Computed values

[an estimate of the branch point (r²SCAN)] trigonal CaZn₂As₂ [P3̄m1]: branch-point energy EBP above the valence-band edge = 0.06 eV
[an estimate of the branch point (r²SCAN)] Ga4SiO8 [C2/m]: branch-point energy EBP above the valence-band edge = 3.02 eV
[an estimate of the branch point (r²SCAN)] rhombohedral Cd₅SeS₄ [R3m]: branch-point energy EBP above the valence-band edge = 1.21 eV
[an estimate of the branch point (r²SCAN+rVV10)] chalcopyrite cadmium silicon arsenide [I4̄2d]: branch-point energy EBP above the valence-band edge = 0.22 eV
[an estimate of the branch point (r²SCAN)] monoclinic Be₂Sn₂AsP₃ [C2]: branch-point energy EBP above the valence-band edge = 0.12 eV
[an estimate of the branch point (r²SCAN+rVV10)] rhombohedral Sn₄GeTe₄Se [R3m]: branch-point energy EBP above the valence-band edge = -0.55 eV
[an estimate of the branch point (r²SCAN)] orthorhombic Zn₂NCl [Pna2₁]: branch-point energy EBP above the valence-band edge = 2.06 eV
[an estimate of the branch point (r²SCAN)] In3AlN4 [Cm]: branch-point energy EBP above the valence-band edge = 1.45 eV
[an estimate of the branch point (r²SCAN)] trigonal barium zincate [P3₁21]: branch-point energy EBP above the valence-band edge = 2.20 eV
[an estimate of the branch point (r²SCAN+rVV10)] InAl2N3 [Cmc21]: branch-point energy EBP above the valence-band edge = 2.35 eV
[an estimate of the branch point (r²SCAN)] orthorhombic Ca₅Ga₂As₆ [Pbam]: branch-point energy EBP above the valence-band edge = 0.01 eV
[an estimate of the branch point (r²SCAN)] tetragonal Zn₈TeSe₇ [P4̄m2]: branch-point energy EBP above the valence-band edge = 1.13 eV
[an estimate of the branch point (r²SCAN+rVV10)] orthorhombic InGa₂N₃ [Cmc2₁]: branch-point energy EBP above the valence-band edge = 1.70 eV
[an estimate of the branch point (r²SCAN+rVV10)] CuPt-ordered Ga₂AsP: branch-point energy EBP above the valence-band edge = 0.23 eV
[an estimate of the branch point (r²SCAN+rVV10)] tetragonal In₂SbP [I4̄2d]: branch-point energy EBP above the valence-band edge = 0.23 eV
[an estimate of the branch point (r²SCAN+rVV10)] B1 lead telluride: branch-point energy EBP above the valence-band edge = 0.41 eV